At the GGA-PBEsol level, monoclinic SnSi4Ge2C (space group Cm) shows a bulk modulus of 90 GPa. At the GGA-PBEsol level, tetragonal NbMo5W2 (space group P-4m2) shows a bulk modulus of 273 GPa. According to GGA-PBEsol, cubic NbV2 (space group Fd-3m) has a bulk modulus of 200 GPa. At the PET-MAD-S 1.6 (machine-learned potential) level, CuAl5 (space group I4/mcm) shows a bulk modulus of 92 GPa.